{"formula": "Y4Al4O11", "sg": "P1, triclinic", "xc": "DFT-r2SCAN", "formation energy from the elements [eV per atom]": -3.46}
{"formula": "MgPd2In4", "sg": "P4/mmm, tetragonal", "xc": "DFT-r2SCAN", "formation energy from the elements [eV per atom]": -0.40}
{"formula": "Bi2Te3-type In2Te3", "sg": "R-3m", "xc": "optB86b-vdW", "formation energy from the elements [eV per atom]": -0.25, "measured": "In2Te3 (F-43m): formation enthalpy -47 kcal/mol, or -0.408 eV/atom (298 K)"}
{"formula": "CaTi2O5", "sg": "Cmcm, orthorhombic", "xc": "DFT-r2SCAN", "formation energy from the elements [eV per atom]": -3.38}
{"formula": "AsSeS", "sg": "P21/c, monoclinic", "xc": "r2SCAN+D4", "formation energy from the elements [eV per atom]": -0.10}
{"formula": "Sr2Ge3O8", "sg": "C2/m, monoclinic", "xc": "r2SCANh", "formation energy from the elements [eV per atom]": -2.32}
{"formula": "MgZn2Se3", "sg": "Cmc21", "xc": "DFT-HSE06", "formation energy from the elements [eV per atom]": -1.05}
{"formula": "Ti5Nb5Ge6", "sg": "Amm2, orthorhombic", "xc": "DFT-r2SCAN", "formation energy from the elements [eV per atom]": -0.61}
{"formula": "Ag2HgSiTe4", "sg": "I-42m, tetragonal", "xc": "r2SCAN+rVV10", "formation energy from the elements [eV per atom]": -0.10}
{"formula": "LaRhGa4", "sg": "Cmcm, orthorhombic", "xc": "r2SCAN+rVV10", "formation energy from the elements [eV per atom]": -0.70}
{"formula": "Ca3ZnSi2", "sg": "Pnma", "xc": "DFT-r2SCAN", "formation energy from the elements [eV per atom]": -0.49}
{"formula": "Ti5Bi4", "sg": "I4/m, tetragonal", "xc": "DFT-r2SCAN", "formation energy from the elements [eV per atom]": -0.26}
{"formula": "CaRh3C", "sg": "Pm-3m, cubic", "xc": "DFT-r2SCAN", "formation energy from the elements [eV per atom]": -0.29}
{"formula": "InGeSe3", "sg": "P-31m, trigonal", "xc": "DFT-r2SCAN", "formation energy from the elements [eV per atom]": -0.52}
{"formula": "Ag2CuSbSe4", "sg": "I-4, tetragonal", "xc": "DFT-r2SCAN", "formation energy from the elements [eV per atom]": -0.18}
{"formula": "CaGa2S4", "sg": "Cccm, orthorhombic", "xc": "DFT-r2SCAN", "formation energy from the elements [eV per atom]": -1.30}
{"formula": "AlPSe2S2", "sg": "C2, monoclinic", "xc": "r2SCAN+rVV10", "formation energy from the elements [eV per atom]": -0.56}
{"formula": "SnO(SO4)", "sg": "C2/c, monoclinic", "xc": "DFT-HSE06", "formation energy from the elements [eV per atom]": -1.42}
{"formula": "Hf4ZrN5", "sg": "R-3m, rhombohedral", "xc": "DFT-r2SCAN", "formation energy from the elements [eV per atom]": -1.90}
{"formula": "AgCuCdSiS4", "sg": "I-4, tetragonal", "xc": "DFT-r2SCAN", "formation energy from the elements [eV per atom]": -0.60}
{"formula": "NaInCl3", "sg": "R3, rhombohedral", "xc": "DFT-r2SCAN", "formation energy from the elements [eV per atom]": -1.58}
{"formula": "Zr2Cd3", "sg": "I4/mmm, tetragonal", "xc": "DFT-r2SCAN", "formation energy from the elements [eV per atom]": -0.14}
{"formula": "Sr3Ni7N4", "sg": "Immm", "xc": "DFT-r2SCAN", "formation energy from the elements [eV per atom]": -0.38}
{"formula": "CaPt5", "sg": "P6/mmm", "xc": "DFT-r2SCAN", "formation energy from the elements [eV per atom]": -0.59}
{"formula": "LiCoSbO4", "sg": "Imma, orthorhombic", "xc": "DFT-r2SCAN", "formation energy from the elements [eV per atom]": -1.64}
{"formula": "Ba3Mn2TiO9", "sg": "R-3m", "xc": "r2SCAN+U", "formation energy from the elements [eV per atom]": -2.77}
{"formula": "Heusler Pd2HfIn", "xc": "DFT-r2SCAN", "formation energy from the elements [eV per atom]": -0.74}
{"formula": "Ba5In4Bi5", "sg": "P4nc", "xc": "r2SCAN+rVV10", "formation energy from the elements [eV per atom]": -0.85}
{"formula": "ScRh6P4", "sg": "P-6", "xc": "DFT-r2SCAN", "formation energy from the elements [eV per atom]": -0.95}
{"formula": "ScSbS3", "sg": "P21/m, monoclinic", "xc": "DFT-HSE06", "formation energy from the elements [eV per atom]": -1.16}
{"formula": "CrZn5", "sg": "Cmmm, orthorhombic", "xc": "DFT-r2SCAN", "formation energy from the elements [eV per atom]": -0.01}
{"formula": "TiO2", "sg": "Imma, orthorhombic", "xc": "DFT-r2SCAN", "formation energy from the elements [eV per atom]": -3.31, "measured": "TiO2 (phase not stated): formation enthalpy -945.4 kJ/mol"}